First-principles data

| formula | symmetry | system | method | remark | result |
|---|---|---|---|---|---|
| MgO | - | H_{i} center | r2SCAN with HSE06 band edges | the host's gap may be too narrow | transition level above valence band (+1/-1) 4.82 eV; transition level below conduction band (+1/-1) 1.71 eV |
| elementary step CH2C(CH)O* + O* → CHC(CH)O* + OH* on Ru(10-15) | - | - | harmonic transition-state theory on RPBE//rev-vdW-DF2 | - | log10 of the forward rate constant in s⁻¹ (200 °C, per site at unit coverages) -5.7; log10 of the forward rate constant in s⁻¹ (300 °C, per site at unit coverages) -2.4; log10 of the forward rate constant in s⁻¹ (400 °C, per site at unit coverages) 0.0; log10 of the backward rate constant in s⁻¹ (300 °C, per site at unit coverages) 2.2 |
| InGaZnO4 (amorphous, quench rate = 270 K/ps) | - | O atom (neighbours Zn at 1.93 Å (which has 4 O), Zn at 1.98 Å (5 O), Ga at 2.07 Å (6 O), In at 2.11 Å (6 O)), defect-free, quenched sample 1, 1 eV broadening, energy scale calibrated to ZnO's measured peak | LAK with a full core hole on r2SCAN geometries | not checked against measurements; a learned potential made the glass | peak cross-section of the O K-edge absorption (1st of 3 peaks) 1.23 Mb; peak cross-section of the O K-edge absorption (2nd of 3 peaks) 0.64 Mb; peak cross-section of the O K-edge absorption (3rd of 3 peaks) 0.62 Mb |
| the reaction CF2C(O)CC(CF)O* → CF2C(O)CCO* + CF* on Cu(111) | - | - | harmonic transition-state theory on optB88-vdW//rev-vdW-DF2 | the same calculation in rev-vdW-DF2 missed its lab check on barriers | log10 of the forward rate constant in s⁻¹ (200 °C) 3.2; log10 of the forward rate constant in s⁻¹ (300 °C) 4.9; log10 of the forward rate constant in s⁻¹ (400 °C) 6.1; log10 of the backward rate constant in s⁻¹ (300 °C, per site at unit coverages) 3.6 |
| NiPdTe | #62 | r2SCAN structure, axes b < c < a | r2SCAN + Boltzmann transport with a constant mean free path | this method missed its lab check | ordinary weak-field Hall coefficient at 295 K (negative if electron-like) (field along a) -2.66 ×10⁻¹⁰ m³/C; ordinary weak-field Hall coefficient at 295 K (negative if electron-like) (field along b) -4.54 ×10⁻¹⁰ m³/C; ordinary weak-field Hall coefficient at 295 K (negative if electron-like) (field along c) 0.659 ×10⁻¹⁰ m³/C; ordinary weak-field Hall coefficient at 295 K (negative if electron-like) (averaged over directions) -2.18 ×10⁻¹⁰ m³/C |
| the reaction SiH2Cl2* → SiHCl2* + H* on Mo(111) | - | - | harmonic transition-state theory on RPBE//rev-vdW-DF2 | it probably has a faster way to split | log10 of the forward rate constant in s⁻¹ (200 °C) 12.6; log10 of the forward rate constant in s⁻¹ (300 °C) 12.7; log10 of the forward rate constant in s⁻¹ (400 °C) 12.8; log10 of the backward rate constant in s⁻¹ (300 °C, per site at unit coverages) 5.5; log10 of the reaction probability per collision from the gas (300 °C) 0.0 |
| anatase TiO2 supercell of 8 formula units with 1 Lu and 1 Ta substituting for Ti | - | lowest arrangement found, stress-free, space group P2, the ideal anatase cell's axes a ≤ b, single domain at 0 K and fixed strain | PBEsol | the same calculation in r2SCAN+rVV10 missed its lab check; functionals disagree on whether it's polar; seems to include a switch that may be irreversible; the cell is polar, so this may be a frozen ferroelectric's response | permittivity between fields of ±1 MV/cm (along b) 113; polarization induced by 1 MV/cm (along b, in the stiffer sense) 5.53 μC/cm²; energy density stored at 1 MV/cm (along b, in the stiffer sense) 2.72 J/cm³; polarization induced by 1 MV/cm (along b, in the softer sense) 14.30 μC/cm²; energy density stored at 1 MV/cm (along b, in the softer sense) 2.96 J/cm³ |
| single Na atom on freestanding 1T-HfS2 monolayer with one S vacancy in the top S layer | - | where it lands from above | r2SCAN+rVV10 | the spin state depends on the k-mesh | Hirshfeld moment of Na 0.00 μB; net spin moment 1 μB |
| a-In–Ga–Zn–O with cation ratio In:Ga:Zn = 10:1:1 | - | In atom (bonded to 5 O; 2.85 Å from the defect) at interstitial H (charge -1; as a hydroxyl; nearest metals In at 2.5 Å, In at 2.8 Å, In at 2.8 Å, Ga at 2.8 Å and Zn at 2.9 Å) | HSE06 on r2SCAN geometries | such values missed their lab check, which had only other elements; a learned potential made the glass; it may ionize in a larger cell; metals trap two of the electrons, and in HSE06 such forms are almost never as stable as charge +1; includes a lasting rearrangement of the glass | quadrupole coupling C_Q of ¹¹⁵In 271 MHz |
| gas-phase dissociative ionization e⁻ + AuCl(CNMe) → Au(CNMe) + Cl⁺ + 2 e⁻ | - | CNMe: methyl isocyanide | ωB97M-V//ωB97X-D3(BJ) | not checked against measurements | thermochemical threshold energy at 0 K 17.79 eV |
| porous organosilicate glass (SiCOH) with a CH3:Si ratio of 2:3 (Si27C18O45H54 model) | - | reaction Si-O + H2O → Si-OH + H-O of one molecule with one Si-O bond, at one 1.63 Å bond picked as typical, with the attacked Si bonded to 3 O and 1 C, and the leaving O to 2 Si at an angle of 133° to the bond | PBE0-D3(BJ) on r2SCAN+rVV10 geometries | the same calculation in r2SCAN+rVV10 missed its lab check on reaction energies; the glass is a bond-switching model | reaction energy (from the free gas and the empty glass, negative if favourable) 0.07 eV |
| a-In–Ga–Zn–O with cation ratio In:Ga:Zn = 3:2:1 | - | O atom (bonded to 2 In, 1 Ga and 1 Zn; 3.23 Å from the defect) at an O vacancy (charge +2; the missing O was bonded to 4 In; nearest metals In at 2.4 Å, In at 2.6 Å, In at 2.6 Å, In at 2.7 Å and Ga at 3.8 Å) | r2SCAN | such values missed their lab check; a learned potential made the glass | quadrupole coupling C_Q of ¹⁷O 2.15 MHz; field-gradient asymmetry η 0.47 |
| bulk AlF3 | R-3c | etch reaction AlF3(s) + 2 CO(g) → AlF3(CO)2(g) | ωB97M-V//r2SCAN+rVV10 | only r2SCAN+rVV10 has a lab check's verdict | overall reaction energy per atom removed 2.28 eV |
| polar orthorhombic (Pca21) HfO2 with Sr on 6.25% of the cation sites and compensating vacancies on 3.12% of the O sites, with the dopants filling adjacent cation planes in turn, normal to the polar phase's c axis | - | stress-free, Hf30Sr2O62 cell | r2SCAN+rVV10 | - | effective coordination number of Sr 6.3; mean bond length of Sr 2.446 Å; effective coordination number of Hf 6.6; mean bond length of Hf 2.125 Å; effective coordination number of O 3.3; mean bond length of O 2.128 Å |
| In-Ga-O in the amorphous phase (In:Ga at. ratio 1:2) | - | Ga atom (bonded to 4 O at 1.82 to 1.92 Å) (the higher in coupling of 2 such), defect-free, quenched sample 2 | HSE06 on r2SCAN geometries | such values missed their lab check; a learned potential made the glass | quadrupole coupling C_Q of ⁷¹Ga 21.2 MHz |
| the reaction NH* + O* → OH* + N* on Si-terminated NiSi2(111) | - | - | rev-vdW-DF2 | not checked against measurements | reaction energy (each species adsorbed separately) -0.07 eV |
| anatase TiO2 co-doped with 1 B substituting for Ti and 1 interstitial H per 8 formula units | - | lowest arrangement found, stress-free, space group P1 | r2SCAN+rVV10 | not checked against measurements | shortest lattice constant 3.770 Å; middle lattice constant 3.780 Å; longest lattice constant 9.504 Å; volume per formula unit 33.84 Å³; largest displacement from an ideal site 1.12 Å |
| amorphous SiO2 with one OH group to six Si | - | - | HSE06 on r2SCAN+rVV10 cells | the glass is a bond-switching model | computed gap with tail states 7.50 eV |
| Si0.5Ge0.5(100)-(2×1):H (1 H per dimer atom) | - | (dimethylamino)trimethylsilane adsorbed, 1.22 nm² cell, gas at 10 Pa | transition-state theory on ωB97M-V//r2SCAN+rVV10 | not checked against measurements; one random arrangement of the alloy | log10 of the equilibrium fractional coverage by the intact molecule, ignoring reactions (250 °C) -8.4 |
| methylated amorphous SiO2 as a model for SiOCH, with 2.8 Si–CH3 nm⁻² and 1.4 OH nm⁻² | - | reaction O-H* + HBpin → O-B(pin)* + H2 (HBpin = pinacolborane), 1.45 nm² cell | ωB97M-V//r2SCAN+rVV10 | r2SCAN+rVV10 missed its lab check on barriers; one patch of a glass that a learned potential made; the slab may have a lower form | activation barrier (from the adsorbed state) 1.87 eV; transition-state energy (relative to the separated reactants) 1.04 eV |
| HF-induced Si–O scission in the SiH2(SiH3)-OH cluster model of silicon under aqueous conditions | - | 3 further explicit waters, etchant at 1 mol/L, associative path | ωB97M-V/SMD//B3LYP-D4 | this method missed its lab check; the change with temperature is unreliable | Gibbs energy barrier at 80 °C (largest rise from the reactants or any minimum reached first) 67.2 kJ/mol; log10 of the Eyring rate per bond in s⁻¹ (80 °C, 1 mol/L of etchant) 2.9 |
| vapor-phase elimination of atomic O from VO2 to give VO | - | - | B2GP-PLYP-D3(BJ)//ωB97X-D3(BJ) | not checked against measurements | bond dissociation energy at 0 K 5.75 eV |
| gaseous Zr(NEtMe)4 | - | name: tetrakis(ethylmethylamido)zirconium (TEMAZ) | binary-encounter-Bethe (BEB) theory on Hartree-Fock orbitals with an ωB97M-V threshold | not checked against measurements; Hartree-Fock's electronic state may differ from DFT's | total electron-impact ionization cross section at 8 eV 0.288 Å²; total electron-impact ionization cross section at 10 eV 1.41 Å²; total electron-impact ionization cross section at 12 eV 2.85 Å²; total electron-impact ionization cross section at 15 eV 6.53 Å²; total electron-impact ionization cross section at 20 eV 16.1 Å²; total electron-impact ionization cross section at 30 eV 30.7 Å² |
| gaseous Ti(NH2)3 | - | name: triamidotitanium | binary-encounter-Bethe (BEB) theory on Hartree-Fock orbitals with an ωB97M-V threshold | not checked against measurements; Hartree-Fock's electronic state may differ from DFT's; may be too high, from the shift of the highest orbital | total electron-impact ionization cross section at 8 eV 0.607 Å²; total electron-impact ionization cross section at 10 eV 1.50 Å²; total electron-impact ionization cross section at 12 eV 2.53 Å²; total electron-impact ionization cross section at 15 eV 4.04 Å²; total electron-impact ionization cross section at 20 eV 6.68 Å²; total electron-impact ionization cross section at 30 eV 10.1 Å² |
| Ga-Zn-O in the amorphous phase (Ga:Zn at. ratio 1:1) | - | O atom (bonded to 1 Ga and 2 Zn; to 1 Ga and 3 Zn without the defect; 2.95 Å from the defect) at an O vacancy holding one H (charge +1; as H on metal; the missing O was bonded to 2 Ga and 1 Zn; nearest metals Zn at 1.9 Å, Ga at 2.1 Å, Ga at 2.2 Å, Ga at 3.2 Å and Zn at 3.2 Å) | r2SCAN | not checked against measurements; a learned potential made the glass; without the cell's charged background, about 0.2 eV higher per unit of positive charge; with the core hole its sign may differ | initial-state O 1s binding-energy shift (relative to its element's mean in the defect-free film) -0.23 eV; initial-state O 1s binding-energy shift (relative to the same atom without the defect) -0.42 eV |
| bare buckled-dimer Si(100)-p(2×2) surface | - | band of the antisymmetric Si-C stretch of CH3 bonded to Si (mixed with the rock of CH3 bonded to Si; one mode per cell) at the reacting site after the step SiMe3(NMe2) → SiMe3* + NMe2*, 1.2 nm² cell | r2SCAN+rVV10 | the product may have lower forms | mean length of the stretching bonds 1.876 Å; Cartesian force constant between the bond's two atoms (along the bond) 13.7 eV/Å²; share of the named motion in the band 47 % |
| 5-layer stack of WSe2 in AbA BcB AbA BaB CbC stacking | - | sites lettered from the bottom, anions in capitals | r2SCAN+rVV10 | not checked against measurements | mean electrostatic potential at layer 2's atoms minus layer 1's (from the bottom) -38.7 mV; electron transfer upward from layer 1 to layer 2 1.35 ×10¹² cm⁻²; mean electrostatic potential at layer 3's atoms minus layer 2's (from the bottom) 46.9 mV; electron transfer upward from layer 2 to layer 3 -1.46 ×10¹² cm⁻²; mean electrostatic potential at layer 4's atoms minus layer 3's (from the bottom) 0.9 mV; electron transfer upward from layer 3 to layer 4 0.03 ×10¹² cm⁻² |
| cubic Y2O3 | Ia-3 | interstitial Cl | DD-RSH-CAM | the guest may have taken a host atom's site | distance from the Cl atom to its nearest neighbour, Y (charge +1) 2.53 Å; distance from the Cl atom to its nearest neighbour, Y (charge -1) 2.53 Å |
| OSiO(ads) on CoSi2(111) with Si termination | - | - | optB88-vdW//rev-vdW-DF2 | the same calculation in rev-vdW-DF2 missed its lab check | formation energy (against H2O(g), SiH4(g) and H2(g)) -2.53 eV |
| wurtzite Al0.75Sc0.25N in which Zn replaces 4.17% of the cations and O replaces 4.17% of the anions | - | stress-free, one quasi-random Al34Sc12Zn2N46O2 cell, uniform polarization reversal through the layered hexagonal structure | HSE06 on r2SCAN+rVV10 geometries | - | computed band gap (at the transition state) 3.1 eV |
| acetylacetone (enol) adsorbed on Ge(100)-(2×1), with one OH and one H on each dimer, and every OH on the same side of the row | - | coverage 0.78 per nm², intact | HSE06-D3//r2SCAN+rVV10 | not checked against measurements | adsorption energy (negative if bound) -0.70 eV |
| amorphous Al2O3 with 7.2 OH per nm² | - | Si atom (in a molecule with no bond to the surface; bonded to 3 C and Cl) of intact adsorbed SiMe3Cl, coverage 0.90 per nm² | PBEsol ΔSCF on r2SCAN+rVV10 geometries | its lab check passed, but had no case like this; one small patch, and a learned potential made the glass; the surface is metastable, as it has a lower form; at best metastable, as a reacted form is lower | core-level Si 2p3/2 binding energy (from the vacuum level of the adsorbate-free surface, calibrated to one measured line) 106.03 eV |